formula & system & theory & remark & log10 θ_eq of the intact molecule at 250 °C, neglecting reactions \\
\hline
bare Ru(0001) slab & HfCl4 adsorbed on a full inhibitor layer of ethanethiol (bound by EtSH → C2H5S* + ½ H2; 6.3 per nm²), less one molecule per cell,, 1.57 nm² periodic slab, gas held at 10 Pa & transition-state theory on optB88-vdW//r²SCAN+rVV10 & not checked against measurements; with estimated vibrations & -9.9 \\